DFT results

Within PBE+D3(BJ), a neutral Se vacancy (next to 3 W) in MoWSe4 (P-6m2) (24-atom cell) is found to have a mean radial shift ⟨Δr⟩ of the defect's first neighbours (negative if inward) of -0.078 Å and a largest host-atom relaxation distance of 0.097 Å.